Relaxed structures from a DFT study of these cases:
- bis(2,4-dimethylpentadienyl)ruthenium adsorbed on Si(100)-(2×1), with one H on each dimer atom
- the reaction Si-H* + Ru(dmpd)2 → Si-Ru(dmpd)* + Hdmpd (with further changes of bonds; Ru(dmpd)2 = bis(2,4-dimethylpentadienyl)ruthenium) on Si(100)-(2×1), with one H on each dimer atom

They can include metastable forms and reference structures, such as a clean host or a free molecule. Learned potentials proposed many of the starting structures, and made any amorphous part.

A slab (C14H46RuSi56), relaxed in r2SCAN+rVV10 with the first 32 atoms held:
117
Lattice="10.8715 0 0 0 10.8715 0 0 0 32.5" pbc="T T F"
H 0.806 0.806 6.006
H 6.239 0.804 6
H 1.912 1.912 6.006
H 7.35 1.914 6
H 3.524 3.524 6.006
H 8.957 3.522 6
H 4.63 4.63 6.006
H 10.068 4.632 6
H 0.804 6.239 6
H 6.242 6.242 6.006
H 7.348 7.348 6.006
H 1.914 7.35 6
H 3.522 8.957 6
H 8.959 8.959 6.006
H 4.632 10.068 6
H 10.066 10.066 6.006
Si 0 0 6.928
Si 5.436 0 6.928
Si 2.718 2.718 6.928
Si 8.154 2.718 6.928
Si 0 5.436 6.928
Si 5.436 5.436 6.928
Si 2.718 8.154 6.928
Si 8.154 8.154 6.928
Si 4.077 1.359 8.287
Si 9.513 1.359 8.287
Si 1.359 4.077 8.287
Si 6.795 4.077 8.287
Si 4.077 6.795 8.287
Si 9.513 6.795 8.287
Si 1.359 9.513 8.287
Si 6.795 9.513 8.287
Si 8.129 0.024 9.638
Si 5.453 2.699 9.641
Si 10.851 2.743 9.646
Si 8.176 5.417 9.646
Si 2.697 5.457 9.646
Si 0.034 8.12 9.64
Si 5.409 8.179 9.645
Si 2.739 10.849 9.647
Si 1.368 1.369 10.924
Si 4.076 4.077 10.927
Si 6.783 6.791 10.92
Si 9.518 9.506 10.894
Si 6.785 1.359 11.072
Si 9.525 4.092 11.085
Si 1.37 6.791 11.094
Si 4.062 9.502 11.092
Si 5.418 5.444 12.25
Si 8.16 8.155 12.209
Si 0.002 10.861 12.207
Si 2.721 2.726 12.258
Si 5.417 0.004 12.471
Si 8.146 2.731 12.451
Si 0.03 5.429 12.508
Si 2.728 8.13 12.518
Si 9.574 1.287 13.66
Si 4.007 1.439 13.743
Si 6.717 4.147 13.708
Si 9.452 6.889 13.709
Si 6.859 9.437 13.679
Si 1.274 9.589 13.723
Si 1.483 4.015 13.782
Si 4.122 6.657 13.794
Si 2.197 0.505 14.941
Si 0.478 2.19 14.893
Si 4.936 3.241 14.947
Si 7.671 5.937 14.902
Si 5.97 7.637 14.901
Si 10.304 8.727 14.923
Si 8.612 10.412 14.891
Si 3.194 4.931 15.177
H 0.668 6.418 15.9
H 1.913 7.735 16.077
H 2.543 0.127 16.347
H 10.87 2.492 16.276
H 5.419 2.81 16.3
H 0.192 4.738 16.334
H 8.06 5.57 16.304
H 5.712 8.049 16.317
H 8.24 10.795 16.288
H 10.606 8.42 16.354
H 3.632 8.046 16.526
C 0.701 5.644 16.652
C 2.692 7.588 16.811
H 3.325 2.8 17.175
H 4.488 5.31 17.241
Ru 2.639 5.502 17.493
H 6.087 5.826 17.527
H 1.563 2.961 17.602
C 2.571 3.339 17.737
C 0.537 5.931 18.043
C 5.187 5.592 18.103
C 2.393 7.634 18.2
H 10.227 4.172 18.45
H 9.385 5.703 18.546
H 7.388 3.888 18.6
H 4.884 6.505 18.61
C 1.319 6.894 18.741
H 4.273 8.542 18.72
C 10.329 5.204 18.79
C 2.916 3.866 19.011
C 5.376 4.453 19.041
C 3.276 8.405 19.141
H 2.857 9.407 19.276
C 4.319 3.764 19.474
C 6.779 4.163 19.468
H 0.931 3.533 19.817
H 1.17 6.948 19.817
H 7.251 5.047 19.911
H 10.454 5.225 19.872
H 3.357 7.934 20.122
H 4.478 3.009 20.245
H 6.823 3.348 20.189
C 1.941 3.729 20.16
H 2.245 2.872 20.774
H 1.937 4.602 20.817

A slab (C7H34RuSi56), relaxed in r2SCAN+rVV10 with the first 32 atoms held:
98
Lattice="10.8715 0 0 0 10.8715 0 0 0 32.5" pbc="T T F"
H 0.806 0.806 6.006
H 6.239 0.804 6
H 1.912 1.912 6.006
H 7.35 1.914 6
H 3.524 3.524 6.006
H 8.957 3.522 6
H 4.63 4.63 6.006
H 10.068 4.632 6
H 0.804 6.239 6
H 6.242 6.242 6.006
H 7.348 7.348 6.006
H 1.914 7.35 6
H 3.522 8.957 6
H 8.959 8.959 6.006
H 4.632 10.068 6
H 10.066 10.066 6.006
Si 0 0 6.928
Si 5.436 0 6.928
Si 2.718 2.718 6.928
Si 8.154 2.718 6.928
Si 0 5.436 6.928
Si 5.436 5.436 6.928
Si 2.718 8.154 6.928
Si 8.154 8.154 6.928
Si 4.077 1.359 8.287
Si 9.513 1.359 8.287
Si 1.359 4.077 8.287
Si 6.795 4.077 8.287
Si 4.077 6.795 8.287
Si 9.513 6.795 8.287
Si 1.359 9.513 8.287
Si 6.795 9.513 8.287
Si 8.136 0.023 9.641
Si 10.862 2.737 9.641
Si 2.699 5.446 9.641
Si 8.16 5.418 9.639
Si 0.018 8.149 9.639
Si 5.413 8.172 9.641
Si 5.46 2.697 9.653
Si 2.739 10.848 9.654
Si 1.371 1.37 10.942
Si 4.066 4.065 10.941
Si 6.778 6.792 10.934
Si 9.516 9.53 10.934
Si 9.511 4.082 11.045
Si 1.354 6.796 11.045
Si 6.822 1.365 11.082
Si 4.071 9.486 11.082
Si 8.155 8.153 12.235
Si 0.011 0.019 12.262
Si 2.732 2.705 12.301
Si 5.418 5.425 12.261
Si 10.832 5.475 12.421
Si 5.456 10.852 12.439
Si 8.216 2.721 12.478
Si 2.715 8.092 12.478
Si 4.057 1.379 13.713
Si 1.361 4.073 13.679
Si 6.775 4.145 13.688
Si 9.43 6.877 13.745
Si 6.865 9.443 13.704
Si 1.291 9.533 13.689
Si 9.654 1.34 13.798
Si 4.096 6.654 13.796
Si 2.289 0.385 14.894
Si 0.717 2.159 14.937
Si 5.052 3.147 14.893
Si 3.278 4.717 14.931
Si 7.605 5.968 14.925
Si 5.909 7.661 14.923
Si 10.341 8.701 14.925
Si 8.647 10.398 14.924
Ru 1.383 4.058 16.176
H 2.642 0.018 16.3
H 5.417 2.795 16.3
H 7.883 5.632 16.349
H 5.588 8.045 16.333
H 10.678 8.421 16.349
H 8.262 10.718 16.334
H 2.498 2.944 16.463
H 9.321 3.56 16.515
H 1.924 6.982 16.514
C 10.114 4.177 16.927
C 1.296 6.198 16.927
H 9.876 5.225 16.963
H 0.253 6.454 16.972
H 10.038 1.635 17.649
H 3.846 6.225 17.636
C 0.066 3.568 17.905
C 1.897 5.363 17.901
C 10.632 2.176 18.388
C 1.264 4.178 18.385
C 3.296 5.643 18.378
H 0.665 1.605 18.595
H 3.851 4.727 18.583
H 1.859 3.573 19.061
H 10.039 2.231 19.306
H 3.258 6.237 19.296
